Computed values

r²SCAN+rVV10 predicts that AsCu4Sn3 (space group P3m1) has a mass density of 7.95 g cm⁻³, an atomization energy per atom of 3.72 eV/atom and a DOS at the Fermi level of 0.332 per eV per atom. r²SCAN+rVV10 predicts that La2Ir (space group I4/mmm) (no spin) has a mass density of 8.68 g cm⁻³, an atomization energy per atom of 5.82 eV/atom and a DOS at the Fermi level of 1.041 per eV per atom. r²SCAN+rVV10 predicts that CsCuLu2Se3Te (space group P3m1) has a mass density of 6.79 g cm⁻³, a decomposition energy (negative if stable) of 92 meV atom⁻¹ and an atomization energy per atom of 4.62 eV/atom. r2SCAN predicts that Co2La (space group P6/mmm) has a mass density of 7.19 g cm⁻³, a decomposition energy (negative if stable) of 52 meV atom⁻¹, an atomization energy per atom of 4.46 eV/atom and a DOS at the Fermi level of 0.28 per eV per atom.